Relaxed structures from a DFT study of these cases:
- GaCl3 adsorbed on a full inhibitor layer of aniline (bound by aniline + OH* → C6H6N* + H2O; 4.2 per nm²) on amorphous HfO2 with 6.7 OH per nm²
- the reaction [C6H6N]* + GaCl3 → Cl* + [C6H6N]GaCl2 at a full inhibitor layer of aniline (bound by aniline + OH* → C6H6N* + H2O; 4.2 per nm²) on amorphous HfO2 with 6.7 OH per nm²
- the reaction GaCl3 → GaCl2* + Cl* at a full inhibitor layer of aniline (bound by aniline + OH* → C6H6N* + H2O; 4.2 per nm²) on amorphous HfO2 with 6.7 OH per nm²
- the reaction O-H* + GaCl3 → O-GaCl2* + HCl at a full inhibitor layer of aniline (bound by aniline + OH* → C6H6N* + H2O; 4.2 per nm²) on amorphous HfO2 with 6.7 OH per nm²
- GaCl3 adsorbed on a full inhibitor layer of aniline (bound by aniline + OH* → C6H6N* + H2O; 4.2 per nm²), less one molecule per cell, on amorphous HfO2 with 6.7 OH per nm²
- the reaction GaCl3 → GaCl2* + Cl* at a full inhibitor layer of aniline (bound by aniline + OH* → C6H6N* + H2O; 4.2 per nm²), less one molecule per cell, on amorphous HfO2 with 6.7 OH per nm²
- the reaction O-H* + GaCl3 → O-GaCl2* + HCl at a full inhibitor layer of aniline (bound by aniline + OH* → C6H6N* + H2O; 4.2 per nm²), less one molecule per cell, on amorphous HfO2 with 6.7 OH per nm²
- the reaction [C6H6N]* + GaCl3 → Cl* + [C6H6N]GaCl2 at a full inhibitor layer of aniline (bound by aniline + OH* → C6H6N* + H2O; 4.2 per nm²), less one molecule per cell, on amorphous HfO2 with 6.7 OH per nm²

They can include metastable forms and reference structures, such as a clean host or a free molecule. Learned potentials proposed many of the starting structures, and made any amorphous part.

A slab (C30Cl3GaH39Hf28N5O58), relaxed in r2SCAN+rVV10 with the first 49 atoms held:
164
Lattice="11.0452 0 0 -0.3012 10.8186 0 0 0 32.5" pbc="T T F"
H 3.936 6.808 6
O 4.147 7.473 6.655
H 0.503 1.544 7.021
H 2.618 3.776 7.005
O 1.034 0.885 7.479
O 1.971 3.436 7.627
H 6.892 8.544 7.691
O 1.544 9.102 7.869
O 9.528 8.735 8.066
Hf 3.057 7.979 8.209
H 4.377 10.627 8.22
O 2.018 6.307 8.3
O 4.565 9.685 8.312
O 6.901 8.257 8.61
Hf -0.088 9.996 8.559
O 10.165 4.413 8.75
Hf 2.333 1.742 8.914
O 4.261 1.958 8.916
Hf 1.026 4.792 8.981
H 6.879 6.044 8.958
O 9.872 0.572 9.287
O 6.962 5.309 9.578
O 7.571 2.533 9.751
Hf 8.725 8.243 9.782
O 1.72 0.124 9.932
Hf 5.617 9.168 10.042
O 1.548 3.061 10.13
Hf 8.717 4.309 10.109
O 3.958 7.954 10.117
Hf 5.618 2.347 10.356
O 9.403 6.454 10.389
O 10.53 9.066 10.431
O 5.564 0.263 10.567
Hf 8.797 1.012 10.78
O 7.66 9.826 10.836
O 0.983 5.385 10.872
O 5.046 4.194 10.951
O 6.887 7.56 10.973
O 9.74 2.813 11.216
Hf 6.206 5.764 11.69
O 1.466 8.172 11.661
Hf 0.733 10.249 11.7
Hf -0.152 6.857 11.828
Hf 0.517 3.438 11.92
O 7.726 4.499 11.956
O 4.279 2.079 12.061
O 6.846 1.814 12.203
Hf 3.387 7.977 12.179
O 5.192 9.052 12.168
O 9.958 0.188 12.266
O 0.998 1.492 12.348
O 4.183 6.128 12.351
O 2.789 10.184 12.549
Hf 5.148 0.293 12.648
O 10.276 5.035 12.581
Hf 4.046 3.957 12.819
O 9.396 8.111 12.798
Hf 7.379 8.693 12.757
O 2.074 4.034 13.15
O 6.762 6.883 13.478
O 6.703 10.46 13.504
Hf 7.472 3.153 13.566
O 5.808 4.342 13.618
O 0.431 9.92 13.723
O 0.369 6.867 13.905
Hf 10.773 1.072 13.985
O -0.053 3.154 14.188
O 8.849 1.762 14.304
O 3 8.102 14.261
O 4.457 0.023 14.563
Hf 10.243 5.147 14.562
O 3.871 2.818 14.797
O 8.288 4.717 14.816
Hf 10.15 8.616 14.753
Hf 2.22 10.073 14.779
O 6.486 1.898 14.947
O 7.918 8.742 14.893
H 5.699 4.992 14.999
O 1.574 1.232 15.072
Hf 1.877 3.339 15.097
Hf 7.891 0.163 15.166
O 3.233 5.252 15.187
Hf 7.496 6.651 15.37
Hf 1.898 6.795 15.371
O 9.607 10.539 15.381
O 9.499 6.828 15.613
O 0.763 5.013 15.787
O 0.942 8.635 15.832
Hf 4.839 1.487 15.915
O 5.821 5.424 15.92
H 7.587 3.372 16.624
O 6.514 0.14 16.709
N 3.084 10.69 16.85
Hf 4.166 4.85 17.004
O 2.578 3.435 17.132
H 3.823 10.027 17.099
H 0.796 0.516 17.223
N 6.948 7.408 17.312
N 2.768 6.69 17.398
H 5.993 7.141 17.546
H 3.536 7.363 17.461
H 6.257 10.422 17.516
N 5.168 2.869 17.673
C 7.595 3.261 17.698
H 9.466 8.223 17.731
H 2.172 2.934 17.854
H 9.691 3.678 17.858
C 2.775 0.332 18.042
H 0.454 5.5 18.021
C 1.428 0.709 18.08
C 7.354 8.347 18.189
C 8.709 8.76 18.293
H 4.474 2.591 18.371
C 6.404 2.984 18.374
C 8.779 3.446 18.403
C 1.925 6.987 18.508
N 5.045 5.599 18.744
C 0.74 6.278 18.718
H 6.061 5.63 18.76
H 5.386 8.602 19.056
C 6.407 8.976 19.053
C 9.073 9.769 19.146
H 4.585 0.215 19.194
C 3.543 0.524 19.201
C 0.907 1.339 19.209
H 10.909 1.636 19.213
H 3.195 8.557 19.235
H 10.118 10.047 19.219
C 2.278 7.998 19.4
H 2.774 4.473 19.591
C 6.436 2.878 19.769
C 8.802 3.357 19.792
C -0.044 6.562 19.83
C 6.765 10.026 19.858
H 10.08 6.012 19.99
C 8.116 10.444 19.951
C 4.556 5.606 20.053
H 8.631 0.643 20.282
C 3.012 1.129 20.333
C 1.693 1.569 20.333
H 5.515 2.701 20.314
H 9.721 3.522 20.343
C 3.344 4.977 20.369
C 7.62 3.07 20.469
C 1.496 8.272 20.509
H 6.022 10.526 20.469
C 0.334 7.545 20.736
H 6.224 6.684 20.874
C 5.271 6.215 21.091
H 3.631 1.266 21.212
H 1.274 2.046 21.209
H 1.793 9.051 21.201
H 7.613 3.001 21.551
H 10.773 7.746 21.608
C 2.838 5.011 21.66
H 1.883 4.544 21.871
Ga 8.431 9.907 22.085
Cl 8.177 7.783 22.31
C 4.774 6.228 22.385
Cl 10.424 10.629 22.474
C 3.548 5.638 22.678
Cl 7.209 0.276 23.058
H 5.351 6.711 23.165
H 3.154 5.66 23.686

A slab (C30Cl3GaH39Hf28N5O58), relaxed in r2SCAN+rVV10 with the first 49 atoms held:
164
Lattice="11.0452 0 0 -0.3012 10.8186 0 0 0 32.5" pbc="T T F"
H 3.936 6.808 6
O 4.147 7.473 6.655
H 0.503 1.544 7.021
H 2.618 3.776 7.005
O 1.034 0.885 7.479
O 1.971 3.436 7.627
H 6.892 8.544 7.691
O 1.544 9.102 7.869
O 9.528 8.735 8.066
Hf 3.057 7.979 8.209
H 4.377 10.627 8.22
O 2.018 6.307 8.3
O 4.565 9.685 8.312
O 6.901 8.257 8.61
Hf -0.088 9.996 8.559
O 10.165 4.413 8.75
Hf 2.333 1.742 8.914
O 4.261 1.958 8.916
Hf 1.026 4.792 8.981
H 6.879 6.044 8.958
O 9.872 0.572 9.287
O 6.962 5.309 9.578
O 7.571 2.533 9.751
Hf 8.725 8.243 9.782
O 1.72 0.124 9.932
Hf 5.617 9.168 10.042
O 1.548 3.061 10.13
Hf 8.717 4.309 10.109
O 3.958 7.954 10.117
Hf 5.618 2.347 10.356
O 9.403 6.454 10.389
O 10.53 9.066 10.431
O 5.564 0.263 10.567
Hf 8.797 1.012 10.78
O 7.66 9.826 10.836
O 0.983 5.385 10.872
O 5.046 4.194 10.951
O 6.887 7.56 10.973
O 9.74 2.813 11.216
Hf 6.206 5.764 11.69
O 1.466 8.172 11.661
Hf 0.733 10.249 11.7
Hf -0.152 6.857 11.828
Hf 0.517 3.438 11.92
O 7.726 4.499 11.956
O 4.279 2.079 12.061
O 6.846 1.814 12.203
Hf 3.387 7.977 12.179
O 5.192 9.052 12.168
O 9.963 0.189 12.262
O 1.002 1.494 12.349
O 4.177 6.125 12.352
Hf 5.158 0.295 12.65
O 10.278 5.036 12.582
O 2.789 10.182 12.554
Hf 4.045 3.953 12.813
O 9.397 8.109 12.791
Hf 7.378 8.695 12.756
O 2.074 4.037 13.157
O 6.745 6.891 13.477
O 6.702 10.46 13.508
Hf 7.474 3.153 13.569
O 5.802 4.34 13.618
O 0.434 9.918 13.724
O 0.367 6.872 13.907
Hf 10.774 1.072 13.985
O -0.054 3.154 14.19
O 8.849 1.758 14.301
O 2.998 8.095 14.263
O 4.456 0.022 14.562
Hf 10.23 5.147 14.562
O 3.869 2.819 14.813
O 8.28 4.71 14.81
Hf 10.142 8.617 14.75
Hf 2.223 10.078 14.779
O 6.485 1.893 14.933
O 7.931 8.752 14.876
H 5.687 4.977 14.996
O 1.577 1.234 15.076
Hf 1.871 3.341 15.101
Hf 7.898 0.158 15.174
O 3.219 5.241 15.222
Hf 7.472 6.671 15.378
Hf 1.884 6.81 15.375
O 9.615 10.542 15.377
O 9.483 6.826 15.603
O 0.755 5.023 15.788
O 0.942 8.632 15.841
Hf 4.852 1.481 15.915
O 5.799 5.405 15.921
H 7.539 3.478 16.54
O 6.522 0.152 16.718
N 3.099 10.696 16.856
Hf 4.152 4.844 16.998
H 3.847 10.043 17.105
H 0.805 0.48 17.209
O 2.55 3.464 17.159
N 6.85 7.466 17.236
N 2.81 6.722 17.403
H 3.553 7.425 17.443
H 5.889 7.256 17.476
H 6.303 10.434 17.527
C 7.589 3.315 17.604
H 9.406 8.174 17.554
N 5.164 2.888 17.662
H 9.689 3.74 17.696
H 2.269 2.806 17.813
H 0.507 5.512 17.998
C 2.777 0.321 18.05
C 1.422 0.668 18.078
C 7.343 8.387 18.136
C 8.707 8.72 18.178
C 6.433 2.991 18.315
C 8.801 3.475 18.267
H 4.507 2.579 18.384
C 1.973 6.992 18.525
C 0.787 6.275 18.714
N 5.041 5.563 18.844
H 6.022 5.833 18.828
H 5.446 8.731 19.107
C 6.494 9.024 19.07
C 9.187 9.65 19.086
H 10.252 9.846 19.109
H 4.581 0.232 19.229
C 3.529 0.51 19.224
C 0.861 1.236 19.22
H 10.853 1.495 19.21
H 3.232 8.546 19.307
C 2.318 7.978 19.449
H 2.728 4.486 19.528
C 8.882 3.318 19.647
C 6.523 2.815 19.696
C -0.013 6.535 19.819
H 10.11 5.979 19.945
C 6.986 9.959 19.976
C 8.336 10.292 19.98
C 4.567 5.485 20.106
H 9.823 3.461 20.165
H 5.633 2.589 20.274
C 2.958 1.052 20.368
C 1.619 1.438 20.367
C 7.733 2.982 20.355
C 3.299 4.896 20.355
C 1.52 8.227 20.555
H 9.021 0.199 20.686
H 6.312 10.423 20.688
C 0.351 7.501 20.75
H 6.281 6.4 21.055
C 5.297 5.975 21.224
H 3.559 1.189 21.26
H 1.183 1.865 21.262
H 1.813 8.995 21.262
H 7.763 2.864 21.432
C 2.747 4.895 21.604
H 10.767 7.698 21.61
H 1.755 4.488 21.758
C 4.752 5.963 22.479
C 3.469 5.394 22.724
Cl 5.381 2.361 22.903
H 5.305 6.379 23.314
H 2.906 5.747 23.588
Ga 3.893 3.597 23.893
Cl 1.982 2.573 23.979
Cl 4.59 4.409 25.755

A slab (C30Cl3GaH39Hf28N5O58), relaxed in r2SCAN+rVV10 with the first 49 atoms held:
164
Lattice="11.0452 0 0 -0.3012 10.8186 0 0 0 32.5" pbc="T T F"
H 3.936 6.808 6
O 4.147 7.473 6.655
H 0.503 1.544 7.021
H 2.618 3.776 7.005
O 1.034 0.885 7.479
O 1.971 3.436 7.627
H 6.892 8.544 7.691
O 1.544 9.102 7.869
O 9.528 8.735 8.066
Hf 3.057 7.979 8.209
H 4.377 10.627 8.22
O 2.018 6.307 8.3
O 4.565 9.685 8.312
O 6.901 8.257 8.61
Hf -0.088 9.996 8.559
O 10.165 4.413 8.75
Hf 2.333 1.742 8.914
O 4.261 1.958 8.916
Hf 1.026 4.792 8.981
H 6.879 6.044 8.958
O 9.872 0.572 9.287
O 6.962 5.309 9.578
O 7.571 2.533 9.751
Hf 8.725 8.243 9.782
O 1.72 0.124 9.932
Hf 5.617 9.168 10.042
O 1.548 3.061 10.13
Hf 8.717 4.309 10.109
O 3.958 7.954 10.117
Hf 5.618 2.347 10.356
O 9.403 6.454 10.389
O 10.53 9.066 10.431
O 5.564 0.263 10.567
Hf 8.797 1.012 10.78
O 7.66 9.826 10.836
O 0.983 5.385 10.872
O 5.046 4.194 10.951
O 6.887 7.56 10.973
O 9.74 2.813 11.216
Hf 6.206 5.764 11.69
O 1.466 8.172 11.661
Hf 0.733 10.249 11.7
Hf -0.152 6.857 11.828
Hf 0.517 3.438 11.92
O 7.726 4.499 11.956
O 4.279 2.079 12.061
O 6.846 1.814 12.203
Hf 3.387 7.977 12.179
O 5.192 9.052 12.168
O 9.955 0.171 12.266
O 0.979 1.472 12.325
O 4.155 6.11 12.329
Hf 5.148 0.297 12.648
O 10.261 5.037 12.562
O 2.809 10.168 12.555
Hf 4.003 4.011 12.725
O 9.402 8.093 12.778
Hf 7.37 8.696 12.761
O 2.098 3.828 13.222
O 6.702 6.878 13.461
O 6.673 10.456 13.529
Hf 7.431 3.109 13.622
O 5.709 4.217 13.636
O 0.448 9.906 13.712
O 0.426 6.804 13.892
Hf 10.786 1.076 13.982
O 8.848 1.724 14.239
O -0.049 3.174 14.157
O 3.068 8.107 14.257
Hf 10.183 5.108 14.537
O 4.412 0.192 14.551
Hf 10.156 8.596 14.727
O 8.244 4.685 14.782
Hf 2.241 10.107 14.759
O 7.923 8.74 14.852
O 1.653 1.196 15.025
H 5.613 4.947 14.999
O 6.548 1.885 15.105
O 3.129 5.158 15.117
Hf 7.938 0.13 15.172
Hf 1.853 3.303 15.254
Hf 1.972 6.828 15.337
O 9.636 10.513 15.346
Hf 7.43 6.624 15.361
O 3.842 2.851 15.548
O 9.451 6.808 15.495
O 0.943 8.603 15.814
O 0.647 5.102 15.921
O 5.751 5.369 15.903
Hf 4.968 1.311 16.151
N 3.247 10.402 16.842
O 6.323 10.81 16.78
H 3.97 9.684 16.923
Cl 10.62 2.421 17.017
Hf 4.105 4.585 16.991
N 6.867 7.422 17.217
H 1.082 0.416 17.321
N 3.033 6.743 17.3
H 3.927 7.237 17.27
H 9.438 8.148 17.282
O 2.21 3.862 17.425
H 7.415 2.832 17.616
H 6.007 7.053 17.612
H 6.461 10.24 17.557
Ga 0.444 4.415 17.741
H 0.414 6.93 17.798
N 4.783 2.499 18.006
C 8.821 8.616 18.038
C 7.469 8.258 18.131
C 2.668 10.607 18.114
C 1.672 0.283 18.216
Cl 9.493 5.205 18.25
H 6.287 5.345 18.313
H 3.884 2.31 18.452
C 7.148 2.557 18.633
N 5.319 5.254 18.612
C 2.433 7.006 18.552
C 1.04 6.938 18.685
H 10.474 9.618 18.895
C 5.809 2.364 18.979
C 9.416 9.424 18.988
C 6.75 8.774 19.229
H 4.417 10.057 19.234
H 9.168 2.612 19.311
C 3.393 10.405 19.295
H 5.719 8.469 19.354
C 1.125 0.582 19.459
H 0.098 0.926 19.499
C 8.14 2.449 19.6
H 4.256 7.349 19.612
C 3.181 7.308 19.69
C 0.431 7.117 19.93
H 3.256 4.453 20.048
C 5.288 5.139 19.988
H 10.398 7.068 19.996
H 1.263 2.543 20.053
C 8.694 9.927 20.062
C 7.351 9.591 20.176
C 5.504 2.065 20.31
Cl 0.734 3.719 20.309
H 7.312 5.803 20.299
C 2.837 10.677 20.533
C 1.848 0.367 20.631
H 4.467 1.959 20.596
C 4.127 4.703 20.644
C 6.398 5.47 20.783
H 9.166 10.56 20.802
C 7.826 2.164 20.921
C 2.574 7.483 20.919
H 6.763 9.969 21.004
C 1.194 7.374 21.054
C 6.497 1.969 21.272
H 3.424 10.503 21.427
H 1.406 0.57 21.6
H 8.608 2.11 21.669
H 3.195 7.683 21.785
C 4.07 4.606 22.023
H 0.721 7.508 22.019
C 6.34 5.361 22.163
H 6.222 1.774 22.302
H 3.15 4.272 22.493
C 5.178 4.93 22.799
H 7.216 5.613 22.75
H 5.138 4.85 23.879

A slab (C30Cl2GaH38Hf28N5O58), relaxed in r2SCAN+rVV10 with the first 49 atoms held:
162
Lattice="11.0452 0 0 -0.3012 10.8186 0 0 0 32.5" pbc="T T F"
H 3.936 6.808 6
O 4.147 7.473 6.655
H 0.503 1.544 7.021
H 2.618 3.776 7.005
O 1.034 0.885 7.479
O 1.971 3.436 7.627
H 6.892 8.544 7.691
O 1.544 9.102 7.869
O 9.528 8.735 8.066
Hf 3.057 7.979 8.209
H 4.377 10.627 8.22
O 2.018 6.307 8.3
O 4.565 9.685 8.312
O 6.901 8.257 8.61
Hf -0.088 9.996 8.559
O 10.165 4.413 8.75
Hf 2.333 1.742 8.914
O 4.261 1.958 8.916
Hf 1.026 4.792 8.981
H 6.879 6.044 8.958
O 9.872 0.572 9.287
O 6.962 5.309 9.578
O 7.571 2.533 9.751
Hf 8.725 8.243 9.782
O 1.72 0.124 9.932
Hf 5.617 9.168 10.042
O 1.548 3.061 10.13
Hf 8.717 4.309 10.109
O 3.958 7.954 10.117
Hf 5.618 2.347 10.356
O 9.403 6.454 10.389
O 10.53 9.066 10.431
O 5.564 0.263 10.567
Hf 8.797 1.012 10.78
O 7.66 9.826 10.836
O 0.983 5.385 10.872
O 5.046 4.194 10.951
O 6.887 7.56 10.973
O 9.74 2.813 11.216
Hf 6.206 5.764 11.69
O 1.466 8.172 11.661
Hf 0.733 10.249 11.7
Hf -0.152 6.857 11.828
Hf 0.517 3.438 11.92
O 7.726 4.499 11.956
O 4.279 2.079 12.061
O 6.846 1.814 12.203
Hf 3.387 7.977 12.179
O 5.192 9.052 12.168
O 9.965 0.18 12.246
O 1.004 1.481 12.339
O 4.162 6.111 12.333
O 10.269 5.036 12.548
O 2.801 10.171 12.537
Hf 5.152 0.295 12.642
Hf 4.025 3.993 12.745
O 9.375 8.097 12.775
Hf 7.355 8.682 12.774
O 2.103 3.932 13.244
O 6.709 6.863 13.476
Hf 7.443 3.119 13.612
O 5.736 4.245 13.633
O 6.661 10.446 13.555
O 0.428 9.908 13.708
O 0.37 6.875 13.885
Hf 10.761 1.064 13.97
O -0.078 3.14 14.123
O 8.829 1.713 14.258
O 2.998 8.135 14.257
O 4.374 0.223 14.522
Hf 10.208 5.103 14.517
Hf 10.13 8.592 14.726
Hf 2.216 10.088 14.749
O 8.261 4.67 14.795
O 7.908 8.714 14.876
O 1.556 1.211 15.106
O 6.531 1.902 15.083
H 5.708 4.868 15.082
Hf 7.918 0.129 15.199
Hf 1.812 3.285 15.218
O 3.272 5.392 15.257
O 9.613 10.517 15.332
O 3.845 2.932 15.363
Hf 7.453 6.587 15.383
Hf 1.872 6.832 15.377
O 9.471 6.776 15.558
O 0.763 5.053 15.688
O 0.902 8.642 15.828
O 5.86 5.261 15.995
Hf 4.923 1.382 16.082
H 4.043 9.735 16.713
O 6.58 0.078 16.798
N 3.273 10.407 16.775
Hf 4.061 4.623 16.955
Cl 10.233 2.83 17.185
H 9.491 8.443 17.157
O 2.225 3.667 17.326
H 10.814 5.986 17.277
N 7.047 7.334 17.314
N 2.38 6.671 17.572
H 6.394 10.363 17.601
H 1.259 0.543 17.702
H 6.147 7.043 17.688
H 7.336 3.153 17.751
N 4.728 2.59 17.927
H 3.164 7.22 17.924
C 8.834 8.894 17.887
C 7.578 8.314 18.125
C 2.846 10.433 18.119
H 3.811 2.365 18.321
Ga 0.705 4.012 18.304
C 0.117 6.051 18.301
H 6.023 5.435 18.386
H 10.257 10.383 18.384
C 1.919 0.17 18.48
C 1.4 6.674 18.529
N 5.031 5.496 18.611
C 9.295 9.963 18.636
C 7.005 2.914 18.759
H 4.658 9.569 18.852
C 5.668 2.58 18.989
H 9.143 5.776 19.024
C 3.693 9.971 19.13
C 6.87 8.795 19.247
C 10.122 6.171 19.278
H 5.954 8.29 19.53
H 8.934 3.222 19.637
C 8.55 10.473 19.692
C 1.555 0.228 19.82
C 7.899 2.965 19.821
C 1.6 7.249 19.8
C 4.924 5.553 19.995
H 2.56 7.691 20.024
C 7.343 9.857 20.008
H 0.596 0.647 20.088
H 2.897 4.853 20.051
H 9.199 0.506 20.261
C 5.257 2.276 20.289
H 6.961 6.167 20.324
Cl 0.756 3.375 20.372
H 4.216 2.029 20.471
C 10.357 6.757 20.486
C 3.334 10.051 20.467
C 3.733 5.205 20.64
C 0.591 7.293 20.733
C 6.015 5.924 20.799
H 6.754 10.219 20.845
C 2.103 10.588 20.821
C 7.485 2.672 21.115
H 9.574 6.838 21.229
H 4.02 9.69 21.227
C 6.159 2.321 21.342
H 0.793 7.772 21.685
H 8.19 2.725 21.936
H 1.807 10.657 21.861
C 3.618 5.252 22.019
C 5.901 5.964 22.179
H 5.814 2.103 22.346
H 2.678 4.965 22.478
C 4.7 5.637 22.804
H 6.762 6.246 22.775
H 4.616 5.667 23.883

A slab (C30H39Hf28N5O58), relaxed in r2SCAN+rVV10 with the first 49 atoms held:
160
Lattice="11.0452 0 0 -0.3012 10.8186 0 0 0 32.5" pbc="T T F"
H 3.936 6.808 6
O 4.147 7.473 6.655
H 0.503 1.544 7.021
H 2.618 3.776 7.005
O 1.034 0.885 7.479
O 1.971 3.436 7.627
H 6.892 8.544 7.691
O 1.544 9.102 7.869
O 9.528 8.735 8.066
Hf 3.057 7.979 8.209
H 4.377 10.627 8.22
O 2.018 6.307 8.3
O 4.565 9.685 8.312
O 6.901 8.257 8.61
Hf -0.088 9.996 8.559
O 10.165 4.413 8.75
Hf 2.333 1.742 8.914
O 4.261 1.958 8.916
Hf 1.026 4.792 8.981
H 6.879 6.044 8.958
O 9.872 0.572 9.287
O 6.962 5.309 9.578
O 7.571 2.533 9.751
Hf 8.725 8.243 9.782
O 1.72 0.124 9.932
Hf 5.617 9.168 10.042
O 1.548 3.061 10.13
Hf 8.717 4.309 10.109
O 3.958 7.954 10.117
Hf 5.618 2.347 10.356
O 9.403 6.454 10.389
O 10.53 9.066 10.431
O 5.564 0.263 10.567
Hf 8.797 1.012 10.78
O 7.66 9.826 10.836
O 0.983 5.385 10.872
O 5.046 4.194 10.951
O 6.887 7.56 10.973
O 9.74 2.813 11.216
Hf 6.206 5.764 11.69
O 1.466 8.172 11.661
Hf 0.733 10.249 11.7
Hf -0.152 6.857 11.828
Hf 0.517 3.438 11.92
O 7.726 4.499 11.956
O 4.279 2.079 12.061
O 6.846 1.814 12.203
Hf 3.387 7.977 12.179
O 5.192 9.052 12.168
O 9.96 0.187 12.264
O 1.001 1.492 12.348
O 4.177 6.126 12.348
Hf 5.152 0.294 12.648
O 10.276 5.037 12.581
O 2.79 10.182 12.551
Hf 4.046 3.957 12.814
O 9.397 8.108 12.789
Hf 7.377 8.697 12.756
O 2.074 4.033 13.157
O 6.745 6.892 13.474
O 6.695 10.461 13.512
Hf 7.475 3.153 13.569
O 5.806 4.34 13.612
O 0.433 9.918 13.723
O 0.368 6.87 13.91
Hf 10.771 1.07 13.984
O -0.057 3.152 14.185
O 8.846 1.753 14.303
O 2.993 8.101 14.265
O 4.447 0.034 14.564
Hf 10.229 5.146 14.561
Hf 10.142 8.615 14.748
O 3.87 2.833 14.817
O 8.284 4.697 14.824
Hf 2.219 10.07 14.78
O 6.486 1.905 14.947
O 7.932 8.754 14.871
H 5.698 4.961 15.002
O 1.572 1.234 15.079
Hf 1.869 3.338 15.099
Hf 7.897 0.153 15.175
O 3.226 5.266 15.209
Hf 7.47 6.663 15.372
Hf 1.883 6.803 15.381
O 9.616 10.541 15.378
O 9.481 6.825 15.598
O 0.752 5.013 15.786
O 0.94 8.638 15.841
Hf 4.848 1.488 15.913
O 5.817 5.386 15.925
H 7.551 3.392 16.636
O 6.514 0.156 16.715
N 3.096 10.681 16.864
Hf 4.154 4.847 17.003
O 2.553 3.449 17.149
H 3.856 10.04 17.105
H 0.819 0.515 17.222
N 6.862 7.474 17.22
N 2.735 6.671 17.439
H 5.926 7.202 17.504
H 3.487 7.358 17.532
H 9.399 8.267 17.502
H 6.284 10.422 17.514
N 5.137 2.865 17.687
C 7.563 3.255 17.707
H 2.187 2.904 17.859
H 9.662 3.652 17.861
H 0.45 5.402 17.998
C 2.788 0.306 18.058
C 1.441 0.687 18.091
C 7.337 8.409 18.108
C 8.689 8.794 18.129
H 4.445 2.574 18.382
C 6.375 2.968 18.384
C 8.752 3.413 18.408
C 1.857 6.935 18.527
N 5.071 5.617 18.737
H 6.08 5.737 18.697
C 0.686 6.191 18.702
C 9.147 9.749 19.021
H 10.203 9.985 19.024
H 5.445 8.681 19.11
C 6.479 9.017 19.054
H 4.589 0.167 19.233
C 3.545 0.47 19.232
C 0.901 1.283 19.229
H 10.901 1.574 19.221
H 3.054 8.536 19.31
C 2.145 7.956 19.433
H 2.812 4.531 19.637
C 6.416 2.832 19.775
C 8.785 3.286 19.793
C -0.161 6.466 19.768
H 9.972 5.891 19.879
C 6.951 9.975 19.945
C 8.286 10.364 19.925
C 4.642 5.604 20.054
H 5.494 2.65 20.318
H 9.711 3.427 20.338
C 2.994 1.042 20.371
C 1.671 1.476 20.371
C 3.426 4.996 20.405
C 7.606 2.993 20.469
C 1.299 8.222 20.498
H 8.951 0.298 20.612
C 0.139 7.476 20.674
H 6.268 10.417 20.663
H 6.36 6.631 20.84
C 5.408 6.17 21.087
H 1.55 9.019 21.189
H 3.604 1.164 21.258
H 1.245 1.939 21.253
H 7.605 2.906 21.549
H 10.513 7.691 21.496
C 2.972 4.998 21.714
H 2.015 4.544 21.944
C 4.959 6.152 22.397
C 3.733 5.577 22.724
H 5.571 6.599 23.173
H 3.381 5.577 23.748
